Computed values

[PBE0@PBE] LaSi2TaO8(100) slab (space group I-4m2, tetragonal), slab thickness = 6.9 Å: electron affinity (EA) = 3.00 eV
[GGA-PBE] GeSiO4(010) slab (space group Cmmm, orthorhombic), slab thickness = 12.4 Å: electron affinity (EA) = 5.70 eV
[r2SCAN+D4] AlBiS3 (space group P3m1, trigonal), atomically thin sheet, number of layers: 1 (remark: doubtful): electron affinity (EA) = 3.33 eV
[r2SCAN+D3(BJ)] Bi3SbTe6 (space group Cm, monoclinic), atomically thin sheet, number of layers: 1: electron affinity (EA) = 4.27 eV